elpasolite TmNaCs$_{2}$Br$_{6}$ by HSE06 (remark: 4f levels left out) → theoretical bandgap energy 5.7 eV
VRb$_{3}$O$_{3}$S (R3c, #161) by HSE06 → theoretical bandgap energy 4.5 eV
C8H18Cl2N2PtS2 (P-1) by r²SCAN+rVV10 → theoretical bandgap energy 3.0 eV
Fe$_{2}$Sc$_{3}$Si$_{4}$ (C2/m, #12) by r2SCAN → theoretical bandgap energy 0.0 eV
MgPbNa$_{2}$O$_{4}$ (P2/m, #10) by HSE06 → theoretical bandgap energy 2.7 eV
Cr$_{2}$Y$_{2}$O$_{7}$ (C2/m, #12) by r²SCAN+U → theoretical bandgap energy 2.0 eV
AuS (C2/m, #12) by HSE06 → theoretical bandgap energy 0.6 eV
PbO (Pmn2$_{1}$, #31) by r²SCAN+rVV10 → theoretical bandgap energy 2.1 eV [experimental value: PbO (phase not stated): band gap 2.8 eV]
Cu$_{2}$LuLiAs$_{2}$ (P$\bar{3}$m1, #164) by HSE06 → theoretical bandgap energy 0.0 eV
VHfCl$_{6}$ (P$\bar{3}$1c, #163) by HSE06 → theoretical bandgap energy 3.3 eV
NpBa$_{2}$RbS$_{5}$ (Immm, #71) by HSE06 → theoretical bandgap energy 1.4 eV
Sr11Ru10O33 (P-1) by HSE06 → theoretical bandgap energy 0.7 eV
Y$_{2}$CaO$_{4}$ (Fd$\bar{3}$m, #227) by GW (G0W0@r²SCAN) → theoretical bandgap energy 6.5 eV
TcCoCl$_{6}$ (C2/m, #12) by HSE06 → theoretical bandgap energy 3.0 eV
Co$_{2}$NaRb$_{3}$Br$_{8}$ (P$\bar{3}$m1, #164) by HSE06 → theoretical bandgap energy 4.1 eV
Y2Ir3Ge (P63/mmc) by r2SCAN → theoretical bandgap energy 0.0 eV
SnNa$_{3}$RbO$_{4}$ (I4$_{1}$/a, #88) by HSE06 → theoretical bandgap energy 4.0 eV
C$_{12}$H$_{32}$CuF$_{2}$N$_{4}$O$_{4}$ (P$\bar{1}$, #2) by HSE06 → theoretical bandgap energy 3.6 eV
FeLa$_{4}$OS$_{6}$ (P6$_{3}$mc, #186) by HSE06 → theoretical bandgap energy 2.6 eV
Li$_{2}$CrAsO$_{7}$C (P2$_{1}$/m, #11) by r²SCAN+U → theoretical bandgap energy 3.4 eV
PtNi$_{3}$Si$_{4}$ (P2$_{1}$/m, #11) by r2SCAN → theoretical bandgap energy 0.0 eV
IrRhCa$_{2}$O$_{6}$ (C2/m, #12) by r2SCAN → theoretical bandgap energy 0.0 eV
EuZn(OH)$_{4}$·H$_{2}$O (P$\bar{1}$, #2) by HSE06 → theoretical bandgap energy 1.2 eV
BaTe$_{3}$ (Pmma, #51) by HSE06 → theoretical bandgap energy 0.0 eV
ScInCrCl6 (C2) by HSE06 → theoretical bandgap energy 3.0 eV
Ti$_{3}$Ca$_{2}$O$_{8}$ (P6$_{3}$mc, #186) by HSE06 → theoretical bandgap energy 4.2 eV
Au$_{2}$SrP$_{4}$ (Fddd, #70) by HSE06 → theoretical bandgap energy 0.4 eV
GaYLa$_{2}$ (Cmcm, #63) by r2SCAN → theoretical bandgap energy 0.0 eV
CrLiKCl$_{6}$ (C2, #5) by HSE06 → theoretical bandgap energy 1.3 eV
Rb2PbSnBi2 (P3m1, #156) by r²SCAN+rVV10 → theoretical bandgap energy 0.2 eV
Ir$_{2}$Mg$_{3}$Si (Fd$\bar{3}$m, #227) by HSE06 → theoretical bandgap energy 0.0 eV
BaVO2(AsO4) (P21/c) by HSE06 → theoretical bandgap energy 4.3 eV